formula	system	functional	remark	result
wurtzite AlN with Ga on 50% of the cation sites	stress-free, one quasi-random Al24Ga24N48 cell, single domain	DFT-PBEsol	not checked against measurements	piezoelectric stress constant e33 1.09 C m⁻²; piezoelectric stress constant e31 -0.52 C m⁻²; piezoelectric stress constant e15 -0.34 C m⁻²; piezoelectric stress constant e31,f of a clamped thin film -0.81 C m⁻²
wurtzite AlN with Nd on 25% of the cation sites	stress-free, one quasi-random Al36Nd12N48 cell, single domain	r2SCAN+rVV10	not checked against measurements	piezoelectric stress constant e33 1.39 C m⁻²; piezoelectric stress constant e31 -0.69 C m⁻²; piezoelectric stress constant e15 -0.54 C m⁻²; piezoelectric stress constant e31,f of a clamped thin film -1.22 C m⁻²
Pca2₁ Hf0.5Zr0.5O2 with 6.25% Er on cation sites, compensated by vacancies on 1.56% of O sites	(111) film at +2% biaxial strain, one quasi-random Hf15Zr15Er2O63 cell, single domain, axis 1 the long one and 3 along the polarization as counted from fluorite	r2SCAN+rVV10	not checked against measurements	piezoelectric stress constant e33 -1.30 C m⁻²; piezoelectric stress constant e31 -2.08 C m⁻²; piezoelectric stress constant e32 -1.83 C m⁻²; piezoelectric stress constant e15 -0.30 C m⁻²; piezoelectric stress constant e24 0.71 C m⁻²
Sc-doped wurtzite GaN with Sc on 16.7% of cation sites	(0001) film at 0% biaxial strain, one quasi-random Ga40Sc8N48 cell, single domain	DFT-r2SCAN	not checked against measurements	piezoelectric stress constant e33 1.13 C m⁻²; piezoelectric stress constant e31 -0.46 C m⁻²; piezoelectric stress constant e15 -0.26 C m⁻²; piezoelectric stress constant e31,f of a clamped thin film -0.87 C m⁻²
wurtzite AlN alloyed with Zn and Ge at 16.7% and 16.7% of the cation sites, respectively	stress-free, one quasi-random Al32Zn8Ge8N48 cell, single domain	DFT-PBEsol	not checked against measurements	piezoelectric stress constant e33 1.16 C m⁻²; piezoelectric stress constant e31 -0.54 C m⁻²; piezoelectric stress constant e15 -0.34 C m⁻²; piezoelectric stress constant e31,f of a clamped thin film -0.87 C m⁻²
Lu-doped wurtzite AlN with Lu on 33.3% of cation sites	stress-free, one quasi-random Al32Lu16N48 cell, single domain	r2SCAN+rVV10	not checked against measurements	piezoelectric stress constant e33 2.16 C m⁻²; piezoelectric stress constant e31 -0.74 C m⁻²; piezoelectric stress constant e15 -0.31 C m⁻²; piezoelectric stress constant e31,f of a clamped thin film -1.95 C m⁻²
orthorhombic Pca2_1 HfO2 with Al and Sc on 6.25% and 6.25% of the cation sites and compensating V_O on 3.12% of the O sites	stress-free, one quasi-random Hf28Al2Sc2O62 cell, single domain, axis 1 the long one and 3 along the polarization as counted from fluorite	r2SCAN+rVV10	not checked against measurements; functionals disagree widely	piezoelectric stress constant e33 0.41 C m⁻²
Pca2₁ Hf0.5Zr0.5O2 with 3.12% Sr on cation sites, compensated by vacancies on 1.56% of O sites	(111) film at 0% biaxial strain, one quasi-random Zr16Hf15SrO63 cell, single domain, axis 1 the long one and 3 along the polarization as counted from fluorite	DFT-PBEsol	not checked against measurements	piezoelectric stress constant e33 -1.39 C m⁻²; piezoelectric stress constant e31 -1.37 C m⁻²; piezoelectric stress constant e32 -1.62 C m⁻²; piezoelectric stress constant e15 -0.23 C m⁻²; piezoelectric stress constant e24 0.65 C m⁻²
Pca2₁ HfO2 with 3.12% Cd on cation sites, compensated by vacancies on 1.56% of O sites	stress-free, one quasi-random Hf31CdO63 cell, single domain, axis 1 the long one and 3 along the polarization as counted from fluorite	DFT-PBEsol	not checked against measurements	piezoelectric stress constant e33 -1.19 C m⁻²; piezoelectric stress constant e31 -1.36 C m⁻²; piezoelectric stress constant e32 -1.37 C m⁻²; piezoelectric stress constant e15 -0.18 C m⁻²; piezoelectric stress constant e24 0.62 C m⁻²
wurtzite GaN alloyed with Ca and Nb at 16.7% and 8.33% of the cation sites, respectively	stress-free, one quasi-random Ga36Ca8Nb4N48 cell, single domain	r2SCAN+rVV10	not checked against measurements	piezoelectric stress constant e33 1.08 C m⁻²; piezoelectric stress constant e31 -0.43 C m⁻²; piezoelectric stress constant e15 -0.32 C m⁻²; piezoelectric stress constant e31,f of a clamped thin film -0.89 C m⁻²
wurtzite-type AlN with scandium on 50% of the cation sites, filling adjoining basal planes sequentially	stress-free, Al24Sc24N48 cell, single domain	DFT-r2SCAN	-	piezoelectric stress constant e33 1.66 C m⁻²; piezoelectric stress constant e31 -0.51 C m⁻²; piezoelectric stress constant e15 -0.31 C m⁻²; piezoelectric stress constant e31,f of a clamped thin film -1.45 C m⁻²
Sc-doped wurtzite GaN with Sc on 25% of cation sites	(0001) film at -2% biaxial strain, one quasi-random Ga36Sc12N48 cell, single domain	DFT-PBEsol	not checked against measurements	piezoelectric stress constant e33 0.92 C m⁻²; piezoelectric stress constant e31 -0.62 C m⁻²; piezoelectric stress constant e15 -0.39 C m⁻²; piezoelectric stress constant e31,f of a clamped thin film -1.00 C m⁻²